First-principles data

optB88-vdW//rev-vdW-DF2 predicts that the reaction N₂H₄* + Cl* → NH₂NH* + HCl* on Ir(111) precovered with 7.8 Cl per nm² (lateral cell area: 1.03 nm²) (remark: the same calculation in rev-vdW-DF2 missed its lab check on clean surfaces' barriers; the barrier may be too high, as the path starts above the reactants' lowest state; the layer rearranges into a higher form than its reference, and a lower one may exist; the search may have missed a lower arrangement of the layer) has a reverse activation energy relative to the separately adsorbed products of 0.29 eV. RPBE//rev-vdW-DF2 gives the reaction HCOOH* + F* → HCOO* + HF* on Ru(0001) precovered with 11.8 F per nm² (1.02 nm² cell) (remark: an adsorbed state may be short-lived; only an estimate, as no saddle converged) a reverse activation energy relative to the separately adsorbed products of 0.99 eV.